Simulation summary

Crystal	Space group	Case	Theory	Remark	Result	experiment
BaBiFGeMg$_3$	P-3m1, no. 164	-	r2SCAN+rVV10	-	net spin moment 0.00 Bohr magnetons per atom	-
Er$_6$Pd$_2$Si	P-62m, no. 189	-	BEEF-vdW	-	average volume per atom 24.6 Å³ per atom	-
KBa2NbO4(O2)	Pnma	-	r²SCAN	-	formation enthalpy -2.59 eV per atom	-
STa$_7$	P4/nmm, no. 129	-	r2SCAN+D4	with spin-orbit coupling	energy relative to competing phases 33 meV atom⁻¹	-
HfPt$_6$Sn	P4/mmm, no. 123	-	r²SCAN	-	formation enthalpy -0.77 eV per atom	-
Gd$_2$MgO$_6$Zr	Ibca, no. 73	(110)-oriented surface	band alignment (HSE06, as a correction to r2SCAN)	from the mean of two faces 1.3 eV apart	barrier height for electron injection from GaAs (HSE06) 2.72 eV; hole barrier height Φ$_h$ from GaAs (HSE06) 1.03 eV; limiting energy barrier from GaAs at the lowest-energy facet with the HSE06 hybrid functional 1.03 eV	-
spinel Al$_2$HgS$_4$	-	-	HSE06	-	calculated smallest valence-to-conduction band separation at the same k-point 2.41 eV	-
Mn$_5$O$_{24}$P$_6$Ti	P1, no. 1	-	r2SCAN+U	-	shear modulus 55 GPa; Young modulus 144 GPa	-
FeTi	Pm-3m, no. 221	-	r²SCAN	-	calculated band gap 0.00 eV	band gap = 0 eV (CsCl type, a metal, no gap)
Fe2O3	Imm2	-	HSE06	-	calculated band gap 3.82 eV	Fe2O3 (R-3c): band gap = 2.3 eV (approximate)
AlCrO$_3$	R-3, no. 148	-	HSE06	-	calculated band gap 5.36 eV	-
Hf$_2$Li$_2$Mg$_{27}$O$_{40}$Zn$_8$	P1, no. 1	-	HSE06	-	calculated band gap 4.36 eV	-
LiMg$_2$Pt	Fm-3m, no. 225	-	r²SCAN	-	bulk modulus B$_0$ 77 GPa	-
IrRu$_3$Si$_4$	Im-3m, no. 229	-	r²SCAN	-	formation enthalpy -0.54 eV per atom	-
AuIn$_3$O$_6$	P-1, no. 2	-	HSE06	-	calculated band gap 2.58 eV	-
NaNbTe₂	P2₁/m, No. 11	(001)-oriented surface	r2SCAN+rVV10	-	γ$_{surf}$ 0.56 J m-2	-